First-principles data

Crystal & Symmetry & Functional & Result \\
\hline
IrLa$_4$Te$_3$ & Cmmm & r²SCAN+rVV10 & La 5d orbital occupancy per atom 2.1; La 5d-band center vs. E$_F$ (occupied states) -2.69 eV; La 4f orbital occupancy per atom 0.2; La 4f-band center vs. E$_F$ (occupied states) -2.27 eV; Ir 5d orbital occupancy per atom 8.0; Ir 5d-band center vs. E$_F$ (occupied states) -2.49 eV \\
WNaSbO$_6$ & Imma & DFT (r2SCAN) & O 2p orbital occupancy per atom 5.0; barycentre of the filled part of the O 2p band referenced to the valence band edge E$_v$ -2.23 eV \\
GaZnIr$_2$Sr$_2$ & Ibam & DFT (r2SCAN) & Ir 5d orbital occupancy per atom 8.6; Ir 5d-band center vs. E$_F$ (occupied states) -1.84 eV; Zn 3d orbital occupancy per atom 10; Zn 3d-band center vs. E$_F$ (occupied states) -6.98 eV; Ga 4s orbital occupancy per atom 1.3; Ga 4s-band center vs. E$_F$ (occupied states) -6.57 eV \\
PtIr$_3$Sc$_4$ & R-3m & DFT (r2SCAN) & Sc 3d orbital occupancy per atom 1.8; Sc 3d-band center vs. E$_F$ (occupied states) -3.16 eV; Ir 5d orbital occupancy per atom 8.1; Ir 5d-band center vs. E$_F$ (occupied states) -3.13 eV; Pt 5d orbital occupancy per atom 9.0; Pt 5d-band center vs. E$_F$ (occupied states) -4.11 eV \\
Al$_8$Mn$_4$Ce & I4/mmm & DFT (r2SCAN) & Al 3p orbital occupancy per atom 2.2; Al 3p-band center vs. E$_F$ (occupied states) -3.57 eV \\
In$_2$RbCsI$_6$ & R3 & r²SCAN+rVV10 & In 5p orbital occupancy per atom 1.5; I 5p orbital occupancy per atom 5.4; barycentre of the filled part of the I 5p band referenced to the valence band edge E$_v$ -2.40 eV \\
AgNiO$_5$As & P-1 & r²SCAN+U & Ag 4d orbital occupancy per atom 9.3; barycentre of the filled part of the Ag 4d band referenced to the valence band edge E$_v$ -3.29 eV; Ni 3d orbital occupancy per atom 8.0; barycentre of the filled part of the Ni 3d band referenced to the valence band edge E$_v$ -3.42 eV; As 4s orbital occupancy per atom 0.5; barycentre of the filled part of the As 4s band referenced to the valence band edge E$_v$ -9.42 eV \\
Bi$_2$TeO$_6$ & P2$_1$/c & DFT (r2SCAN) & Te 5p orbital occupancy per atom 1.2; barycentre of the filled part of the Te 5p band referenced to the valence band edge E$_v$ -5.01 eV; O 2p orbital occupancy per atom 5.0; barycentre of the filled part of the O 2p band referenced to the valence band edge E$_v$ -2.15 eV \\
Ir$_2$InTe$_3$ & P-3m1 & r²SCAN+rVV10 & In 5s orbital occupancy per atom 1.4; In 5s-band center vs. E$_F$ (occupied states) -4.98 eV; In 5p orbital occupancy per atom 1.7; Ir 5d orbital occupancy per atom 8.2; Ir 5d-band center vs. E$_F$ (occupied states) -2.42 eV; Te 5s orbital occupancy per atom 1.8 \\
Ga$_2$Pd$_3$Ba & P6/mmm & DFT (r2SCAN) & Ga 4p orbital occupancy per atom 2.3; Ga 4p-band center vs. E$_F$ (occupied states) -3.17 eV \\
C$_{15}$H$_{13}$BrO$_4$ & P-1 & r²SCAN+rVV10 & Br 4p orbital occupancy per atom 5.0; barycentre of the filled part of the Br 4p band referenced to the valence band edge E$_v$ -1.95 eV \\
Pb$_2$BaCs$_3$Cl$_9$ & P-3m1 & r²SCAN+rVV10 & Cs 5p orbital occupancy per atom 6.0; barycentre of the filled part of the Cs 5p band referenced to the valence band edge E$_v$ -7.60 eV; Ba 5p orbital occupancy per atom 6.0; barycentre of the filled part of the Ba 5p band referenced to the valence band edge E$_v$ -11.48 eV; Pb 6s orbital occupancy per atom 2.0; barycentre of the filled part of the Pb 6s band referenced to the valence band edge E$_v$ -6.05 eV \\
Pd$_3$IrY$_2$Ge$_4$ & P-4m2 & DFT (r2SCAN) & Y 4d orbital occupancy per atom 2.0; Y 4d-band center vs. E$_F$ (occupied states) -2.65 eV; Ir 5d orbital occupancy per atom 8.1; Ir 5d-band center vs. E$_F$ (occupied states) -3.21 eV; Pd 4d orbital occupancy per atom 9.2; Pd 4d-band center vs. E$_F$ (occupied states) -4.05 eV \\
C12H23PSe & P-1 & r²SCAN+rVV10 & C 2p orbital occupancy per atom 3.3; H 1s orbital occupancy per atom 0.7; barycentre of the filled part of the H 1s band referenced to the valence band edge E$_v$ -5.19 eV; P 3p orbital occupancy per atom 2.7; Se 4p orbital occupancy per atom 4.7; barycentre of the filled part of the Se 4p band referenced to the valence band edge E$_v$ -0.71 eV \\
Tl2CaOsO6 & C2/m & DFT (r2SCAN) & O 2p orbital occupancy per atom 4.8; barycentre of the filled part of the O 2p band referenced to the valence band edge E$_v$ -3.04 eV \\
Ga$_2$Pd$_3$S$_2$ & R-3m & DFT (r2SCAN) & S 3p orbital occupancy per atom 4.4; S 3p-band center vs. E$_F$ (occupied states) -4.19 eV \\